Simulation summary

[r²SCAN] ordered Hf0.5Zr0.5O2 (P-1), As_i, ordered phase of the alloy: shortest As–O separation, defect charge +5 = 1.76 Å, shortest As–O separation, defect charge +3 = 1.75 Å, shortest As–O separation, defect charge -1 = 1.92 Å, shortest As–Zr separation, defect charge -3 = 2.48 Å
[HSE06] rhombohedral BaTiO3 (R3m), interstitial As: shortest As–O separation, defect charge +5 = 1.72 Å, shortest As–O separation, defect charge +3 = 1.74 Å, shortest As–O separation, defect charge +1 = 1.84 Å, shortest As–O separation, defect charge -1 = 1.76 Å
[r²SCAN] MgAl2O4 spinel, As_O (remark: this charge state isn't settled): shortest As–O separation, defect charge +3 = 1.95 Å, distance of the As atom from the lattice site, charge +3 = 1.09 Å
[r²SCAN] α-quartz SiO2 (P3_221), As_Si: shortest As–O separation, defect charge -1 = 1.81 Å, distance of the As atom from the lattice site, charge -1 = 0.45 Å
[DD-RSH-CAM] cubic Dy2O3, As_i: shortest As–O separation, defect charge +5 = 1.83 Å, shortest As–O separation, defect charge +3 = 1.75 Å, shortest As–O separation, defect charge +1 = 2.04 Å, shortest As–O separation, defect charge -1 = 1.90 Å, shortest As–Dy separation, defect charge -3 = 2.53 Å
[HSE06] ferroelectric orthorhombic HfO2, As_i: shortest As–O separation, defect charge +5 = 1.79 Å, shortest As–O separation, defect charge +3 = 1.73 Å, shortest As–O separation, defect charge +1 = 1.82 Å, shortest As–O separation, defect charge -1 = 1.86 Å
[HSE06] α-Ga2O3 (R-3c), As on Ga's site: shortest As–O separation, defect charge +2 = 1.80 Å, distance of the As atom from the lattice site, charge +2 = 0.13 Å, shortest As–O separation, defect charge 0 = 2.04 Å, distance of the As atom from the lattice site, charge 0 = 0.03 Å
[HSE06] rhombohedral YOF (R-3m), As on F's site: shortest As–O separation, defect charge +4 = 1.77 Å, distance of the As atom from the lattice site, charge +4 = 0.38 Å, shortest As–O separation, defect charge +2 = 1.85 Å, distance of the As atom from the lattice site, charge +2 = 0.38 Å, shortest As–O separation, defect charge +1 = 1.90 Å, distance of the As atom from the lattice site, charge +1 = 1.86 Å
[HSE06] ZrSiO4 (I4_1/amd), As_Si: shortest As–O separation, defect charge +1 = 1.66 Å, distance of the As atom from the lattice site, charge +1 = 0.00 Å, shortest As–O separation, defect charge -1 = 1.81 Å, distance of the As atom from the lattice site, charge -1 = 0.40 Å
[DD-RSH-CAM] cubic In2O3, As_O: shortest As–O separation, defect charge +5 = 1.71 Å, distance of the As atom from the lattice site, charge +5 = 1.68 Å, shortest As–O separation, defect charge +3 = 1.78 Å, distance of the As atom from the lattice site, charge +3 = 1.76 Å, shortest As–O separation, defect charge +1 = 1.83 Å, distance of the As atom from the lattice site, charge +1 = 0.98 Å
[r²SCAN] alpha-TeO2 (P4_12_12), As_i (remark: this charge state isn't settled): shortest As–O separation, defect charge +5 = 1.70 Å, shortest As–O separation, defect charge +3 = 1.79 Å, shortest As–O separation, defect charge +1 = 1.75 Å, shortest As–O separation, defect charge -1 = 1.76 Å